Computed values

beta-germanium nitride (space group P6₃/m), neutral H at an interstitial site, 28-atom cell, N-rich by SevenNet-0+D3(BJ) (machine-learned potential) => defect formation enthalpy ΔHf 0.4 eV
HfZr (space group P-6m2), neutral Zr vacancy, 36-atom cell, Hf-rich by r²SCAN => defect formation enthalpy ΔHf 2.4 eV